DFT results

HSE06 on r2SCAN geometries gives an O atom (bonded to 1 In and 2 Ga at 1.86 to 2.14 Å) in In-Ga-O in the amorphous phase (In:Ga at. ratio 3:1) (defect-free, quenched sample 2) (remark: such values missed their lab check; a learned potential made the glass) a ¹⁷O quadrupolar coupling constant C_Q of 6.65 MHz.
PBEsol ΔSCF on r2SCAN+rVV10 geometries gives a surface Ru atom (bonded to O and 9 Ru, and to N of the adsorbate; 0.9 Å below the adsorbate-free surface's top heavy atom; one of 2 alike) beside intact adsorbed Ti(NMe2)4 on Ru(0001), with a quarter layer of O in hcp hollows (2×2) (coverage 0.99 per nm²) (remark: its lab check passed, but had no case like this) a BE(Ru 3d5/2) relative to the Fermi edge with single-line experimental calibration of 280.18 eV and a ruthenium 3d5/2 core-electron binding energy shift (ΔCEBE) from the same level in the substrate of 0.18 eV.
PBEsol (partly with r2SCAN force constants) + T-matrix and Boltzmann transport gives Ru on Si's site in diamond cubic Si (Fd-3m) (neutral, 1e20 defects/cm³) (remark: the same calculation in r2SCAN missed its lab check; from a small supercell, whose images affect the defect strongly) a lattice thermal conductivity κ_L at 200 K of 96.3 W/(m·K), a lattice thermal conductivity κ_L at 400 K of 51.8 W/(m·K) and a lattice thermal conductivity κ_L at 600 K of 36.1 W/(m·K).
transition-state theory on ωB97M(2)//PBE0-D3(BJ) with Lindemann falloff predicts that the gas-phase reaction Al(CH3CH(CH3)O)(CH3)2 → AlH(CH3)2 + CH3C(CH3)O (remark: the same calculation in ωB97M-V missed its lab check on main-group rates; the saddle lies below the separated products) has a log10(k/s⁻¹) at 300 °C and 100 Pa N2 of 0.2.
ωB97M-V/SMD//B3LYP-D4 predicts that the first transition state in the aqueous oxidation of the Si-Ge bond of Si(GeH3)2F-GeH3 (a cluster model of SiGe) by H2O2 (3 further explicit waters, etchant at 1 mol/L, multistep oxidation; at this point: Si-O forms and H transfer) has a Si-Ge Wiberg bond order (bond to the leaving group) of 0.93, a partial charge on the central Si from IAO population analysis of 0.69 e, an IAO charge q(Ge) of the leaving atom of 0.20 e and a Wiberg bond index of the forming Si–O bond of 0.34.
PBE0-D3(BJ) predicts that gaseous WCl5Br has a W-L bond length (L bound through Cl) of 2.283 Å, a W-L bond length (L bound through Br) of 2.439 Å, an IAO atomic charge at the W centre of 1.30 e and a net Bader charge on the W center of 2.55 e.
r2SCAN+rVV10 gives the band of the Ge-H stretch of GeH bonded to three Ge (one mode per cell) at the reacting site before the step O-H* + MoO2Cl2 → O-MoO2Cl* + HCl on fully passivated Ge(100)-2×1 with one OH on each dimer atom along one side of the row and one H on each along the other (1.3 nm² cell) a harmonic vibrational frequency of 2069 cm^-1, an anharmonicity-corrected wavenumber (Morse model) of 1989 cm^-1 and a harmonic vibrational frequency upon H-to-D isotopic substitution of 1473 cm^-1.
HSE06 on r2SCAN+rVV10 geometries gives layered hexagonal (held flat) GaN with Sc on 4.17% of the cation sites (stress-free, one quasi-random Ga46Sc2N48 cell) (remark: not checked against measurements) an E − E_wz of 452.2 meV per formula unit.
HISS predicts that the F–H complex (F_O–H_i) in monoclinic hafnium(IV) oxide (P2_1/c, monoclinic) (on the O site with 3 Hf neighbours at a mean 2.08 Å, net spin 1 μB at charge -1 and 0 μB at charge -2, in a metastable form at charge -2) (remark: one charge is never the lowest (negative U); from an extrapolated curve; such values missed their lab check) has a structural relaxation energy of the q = -2 state from the atomic positions of the q = -1 state of 0.76 eV and a Huang–Rhys factor in charge state -2, starting from the geometry of charge state -1 of 20.
r2SCAN ΔSCF predicts that Cl on O's site next to N on O's site in β-Ga2O3 (C2/m) (charge 0, on the O site with 3 Ga at 1.84 to 1.94 Å and the O site with 4 Ga at 1.87 to 2.07 Å, atom: Cl with 3 Ga at 2.23 to 2.44 Å and 2 O at 2.82 Å, part of the defect) (remark: such values missed their lab check, which had only other elements) has a Cl 2p binding energy minus that of chlorine substituting for oxygen in charge state +1 of -0.61 eV, an initial-state component of the Cl 2p XPS chemical shift, referenced to chlorine substituting for oxygen in the +1 charge state of -0.61 eV and a Cl 2p XPS shift due to final-state effects (referenced to chlorine substituting for oxygen in the +1 charge state) of 0.00 eV.
optB88-vdW//rev-vdW-DF2 predicts that the SiCl2I adsorbate on the Si termination of TiSi(210) (axis convention b < c < a) (remark: the same calculation in rev-vdW-DF2 missed its lab check; some starts fell apart, so it may be short-lived) has a formation energy relative to HCl(g), SiH4(g), HI(g) and H2(g) of -4.26 eV.
r2SCAN predicts that a Ga atom (bonded to 4 O; 2.87 Å from the defect) at an O vacancy holding one H (charge -1; as H on metal; the missing O was bonded to 1 In, 1 Ga and 2 Zn; nearest metals Zn at 1.9 Å, Zn at 1.9 Å, In at 2.5 Å, Ga at 2.9 Å and In at 3.4 Å) in a-InGaZnO (In:Ga:Zn = 1:1:2) (remark: not checked against measurements; a learned potential made the glass; it may ionize in a larger cell; metals trap two of the electrons, and in HSE06 such forms are almost never as stable as charge +1; includes a lasting rearrangement of the glass; without the cell's charged background, about 0.2 eV higher per unit of positive charge; with the core hole its sign may differ) has an initial-state Ga 1s core-level binding energy shift relative to the Ga average in the defect-free film of 0.11 eV and a Ga 1s binding energy shift in the initial-state approximation, relative to the same atom without the defect of 0.53 eV.
ωB97M-V predicts that the gas-phase reaction Al(Me-amd)(CH3)2 → AlH(CH3)2 + CH3NC(CH3)NCH2 (Me-amd: N,N'-dimethylacetamidinate) (remark: this method missed its lab check on main-group barriers; the saddle lies below the separated products; a bond opens before this saddle, over an unknown barrier) has a ΔH‡(298 K), single step of 201.1 kJ/mol and an activation entropy at 298 K and 1 bar (one step) of -20 J/(mol K).
r2SCAN+rVV10 predicts that the reaction O-HfCl3* + H2O + H2O → O-HfCl2(OH)* + HCl + H2O (co-reactant's ligand exchange; following O-H* + HfCl4 → O-HfCl3* + HCl; the grafted Hf is bonded to one O and one OH of the surface) on low-cristobalite SiO2(101) with 4.9 single silanol groups per square nanometre (1.63 nm² cell) (remark: the saddle may be that of another motion) has a R(H-O) in the transition-state geometry, new bond of 1.03 Å, a R(H-Cl) in the transition-state geometry, new bond of 1.62 Å, a R(Hf-O) in the transition-state geometry, new bond of 2.00 Å, a TS bond length of the shorter of the two O–H bonds that are cleaved of 1.15 Å, a R(O-H) in the transition-state geometry, longer of the two bonds broken of 1.51 Å and a TS bond length of the Hf–Cl bond that is cleaved of 4.00 Å.
r2SCAN+rVV10 predicts that the reaction [C4H9S]* + AlMe3 → Me* + [C4H9S]AlMe2 (AlMe3 = trimethylaluminium) at a full inhibitor layer of butanethiol (bound by BuSH → C4H9S* + ½ H2; 6.1 per nm²), less one molecule per cell, on bare Cu(111) (1.48 nm² cell) (remark: not checked against measurements) has an E_TS − E(separated reactants) of 0.68 eV, an E_TS − E_IS, with the adsorbed state as initial state (IS) of 1.23 eV, a reaction energy before product desorption, relative to the separated reactants of 0.03 eV and a ΔE_rxn (separated reactants → separated products) of 0.96 eV.
PBE0-D3(BJ)//ωB97X-D3(BJ) predicts that gaseous c-C5F8 (name: octafluorocyclopentene) has an ionization energy without geometry relaxation of 11.40 eV and an adiabatic ionization potential of 10.85 eV.